DFT results

| compound | symmetry | system | functional | result |
|---|---|---|---|---|
| Ag$_{2}$Se$_{2}$SnTe | Cmc2$_{1}$, no. 36 | - | r2SCAN+rVV10 | bulk modulus 47 GPa |
| Au$_{15}$Pd$_{2}$Sr$_{2}$ (10$\bar{1}$1) | R$\bar{3}$m, no. 166 | - | DFT (r2SCAN) | surface energy 0.9 J/m2 |
| Ac3TaO7 | Cmcm | - | r2SCAN+rVV10 | mean electron effective mass 1.69 m_e |
| ordered GaAs$_{0.875}$P$_{0.125}$ | F$\bar{4}$3m, no. 216 | - | an optimally tuned hybrid (PBE-based) | tuned share of exact exchange at short range 27.1 %; spread of the Wannier function that it's tuned on 3.64 Å² |
| BrCa$_{8}$H$_{2}$ISb$_{4}$ (101) | I422, no. 97 | - | DFT (r2SCAN) | ionization energy 3.8 eV |
| BeMgTe$_{4}$Zn$_{2}$ | Pc, no. 7 | antimony dopant on a tellurium site | r2SCAN, against HSE06's band edges | height of Sb's acceptor level above the valence-band top 0.78 eV; defect's deepest level, from the nearer band edge 0.78 eV |
| Cr$_{4}$F$_{2}$O$_{5}$ | P$\bar{1}$, no. 2 | - | r2SCAN+U+rVV10 | net magnetic moment 0.0 μB/atom |
| N$_{2}$O$_{6}$Ra | P2$_{1}$/m, no. 11 | - | r2SCAN+rVV10 | calculated band gap 3.7 eV |
| BeLi$_{18}$P$_{3}$Zn$_{5}$ | P31m, no. 157 | - | DFT (PBEsol) | bulk modulus 42 GPa |
| FeLi$_{2}$Ni$_{3}$O$_{8}$Sc$_{2}$ | C2, no. 5 | - | r2SCAN+U | formation energy -2.3 eV/atom |
| FeGaO$_{6}$Sr$_{3}$ | Cmmm, no. 65 | - | r2SCAN+U | density 5.32 g/cm³; energy above competing phases 11 meV/atom |
| K4Nb12O19 | I4/mmm | (001) surface | DFT (r2SCAN) | surface energy 0.2 J/m2 |